{"compound": "gas-phase reaction BCl2I → BCl2 + I", "method": "a collision-limit estimate on ωB97M-V//PBE0-D3(BJ)", "remark": "not checked against measurements", "log10 of an upper bound on the high-pressure rate constant in s⁻¹ (200 °C)": -19.5, "log10 of an upper bound on the high-pressure rate constant in s⁻¹ (300 °C)": -13.2, "log10 of an upper bound on the high-pressure rate constant in s⁻¹ (400 °C)": -8.8}
{"compound": "unimolecular decomposition of AlH(OH)(g) to Al(OH)(g) and H(g)", "method": "CCSD(T)//ωB97X-D3(BJ)", "remark": "not checked against measurements", "bond dissociation energy at 0 K [eV]": 1.45}
{"compound": "aqueous reaction of HCl with the Ga-silicate model cluster [Ga(OH)3-OSi(OH)3]⁻ to break the Ga-O bond", "system": "1 M preassembled etchant plus 3 more explicit water molecules, initial binding of the incoming ligand at the metal, not the lowest channel identified", "method": "r2SCAN-D4/SMD//B3LYP-D4", "remark": "this method missed its lab check; the vibrations don't confirm a saddle; the metal has fewer neighbors than in many solids, so may react far more easily than its film; the metal may hold too few waters; ωB97M-V's barriers on metals are below measured ones; forms with a further bridge, which can be much lower, were left out", "Gibbs energy barrier at 25 °C (largest rise from the reactants or any minimum reached first) [kJ/mol]": 44.7}
{"compound": "elementary step cyclo[CH(SiH3)CHCHCHCH]_ads → Cp_ads + SiH3_ads at the silicon-terminated CoSi2(111) surface", "method": "harmonic transition-state theory on RPBE//rev-vdW-DF2", "remark": "the reactant is unbound in this method, so this means little", "log10 of the forward rate constant in s⁻¹ (200 °C)": 3.2, "log10 of the forward rate constant in s⁻¹ (300 °C)": 5.0, "log10 of the forward rate constant in s⁻¹ (400 °C)": 6.3}